NbMnCo4 [F-43m], (111) surface / r²SCAN / r2SCAN-calculated fluorine adsorption energy ΔE_F -1.605 eV
alpha-tungsten(110) slab / r²SCAN / r2SCAN-calculated fluorine adsorption energy ΔE_F -1.209 eV
B1 Co1 Fe1(113) slab [Fmmm], slab: large / r²SCAN / r2SCAN-calculated fluorine adsorption energy ΔE_F -0.931 eV
HfTiAs [I4/mmm], (001) surface, slab: large / r²SCAN / r2SCAN-calculated fluorine adsorption energy ΔE_F -2.697 eV
Ge1 Ti1(001) slab [Pnma], slab: large / r²SCAN / r2SCAN-calculated fluorine adsorption energy ΔE_F -1.90 eV
Nb3Ge2 [P4/mbm], (211) surface / r²SCAN / r2SCAN-calculated fluorine adsorption energy ΔE_F -2.218 eV
Fe8 Ga1 Hf3(0001) slab [R3m] / r²SCAN / r2SCAN-calculated fluorine adsorption energy ΔE_F -1.715 eV
L12 Cu3Al(111) slab / r²SCAN / r2SCAN-calculated fluorine adsorption energy ΔE_F -1.051 eV
HfSb2 [C2/m], (20-1) surface, slab: large / r²SCAN / r2SCAN-calculated fluorine adsorption energy ΔE_F -1.646 eV
CsCl-type ZrRu(110) slab / r²SCAN / r2SCAN-calculated fluorine adsorption energy ΔE_F -2.415 eV
Ge3 Hf3 Ni1(20-1) slab [C2/m] / r²SCAN / r2SCAN-calculated fluorine adsorption energy ΔE_F -1.639 eV
Li1 N4 Ti4(310) slab [I4/m] / r²SCAN / r2SCAN-calculated fluorine adsorption energy ΔE_F -3.005 eV
Hf2 N3 Y1(10-12) slab [P-3m1] / r²SCAN / r2SCAN-calculated fluorine adsorption energy ΔE_F -2.886 eV
molybdenum monoboride (MoB) [I41/amd], (100) facet, slab: large / r²SCAN / r2SCAN-calculated fluorine adsorption energy ΔE_F -1.734 eV
hafnium diarsenide (HfAs2) [Pnma], (210) facet / r²SCAN / r2SCAN-calculated fluorine adsorption energy ΔE_F -2.005 eV
Ge3 Hf3 Zr2 [P63/mcm] / r²SCAN / r2SCAN-calculated fluorine adsorption energy ΔE_F -2.866 eV